DFT results

| Formula | Symmetry | System | Method | Result |
|---|---|---|---|---|
| HgCuPd$_2$ | I4/mmm | - | r²SCAN | net moment 0.00 μB/atom |
| AgLi$_4$F$_5$ | C2/m | - | HSE | calculated least direct gap 4.97 eV |
| PdSiSe | P213 | - | PBEsol, on the structure from r²SCAN+rVV10 | electronic permittivity in PBEsol 28.98 |
| Al2O2(C4O4) | C2/m | - | r²SCAN | electronic permittivity 3.04 |
| CuSeCN | P63mc | - | r²SCAN+rVV10 | energy of formation 0.28 eV/atom |
| Rh$_2$BaP$_2$ | I4/mmm | - | optB86b-vdW | density 6.89 g/cm³; energy above competing phases -93 meV/atom; states at Fermi level 0.67 per eV per atom |
| BeAc$_2$O$_4$ | P2$_1$/c | - | r²SCAN | calculated band gap 4.59 eV |
| Au2ScInS4 | C2/m | temperature: 300 | Boltzmann equation in PET-MAD, on a structure that the potential relaxed and DFT didn't | mean lattice thermal conductivity at 300 K by the Boltzmann equation in a learned potential 5.61 W/(m K); lattice thermal conductivity in its best direction at 300 K by the Boltzmann equation in a learned potential 7.77 W/(m K); lattice thermal conductivity in its worst direction at 300 K by the Boltzmann equation in a learned potential 4.13 W/(m K); ratio of the best direction's lattice thermal conductivity to the worst's at 300 K by the Boltzmann equation in a learned potential 1.88; mean lattice thermal conductivity with one isotope of each element at 300 K by the Boltzmann equation in a learned potential 5.62 W/(m K); mean width of the phonons, as a share of their frequency, at 300 K by the Boltzmann equation in a learned potential 2.1 % |